Calculated properties

Formula	Symmetry	Method	Remark	Formation energy per atom [eV atom⁻¹]
Ga5InBAs7	R3m, #160	DFT-r2SCAN	-	-0.28
InPd4Lu	F-43m, #216	SevenNet-0 (machine-learned potential)	-	-0.66
MoNbTa2P4	P3m1, #156	DFT-r2SCAN	-	-0.95
AgK2Sb	Cmcm, #63	DFT-HSE06	-	-0.47
CuTiZr4	P4/mmm, #123	DFT-r2SCAN	-	-0.01
W3S5Te	Cm, #8	HSE06+D3(BJ)	-	-0.85
CsPt2Se3	R-3m	SCAN	doubtful: it includes the strain energy of another functional's geometry	-0.80
SnRh	P213, #198	BEEF-vdW	-	-0.45
Sn2Si3C4Ge	P3m1, #156	OFR2	doubtful: it includes the strain energy of another functional's geometry	0.42
In2Zr2Sc4ON	I4/mmm, #139	DFT (LDA)	-	-1.48
ZrNiAl	P63/mmc	SCAN+rVV10	-	-0.62
CaBa2B2SeS5	Cm, #8	DFT-HSE06	-	-1.49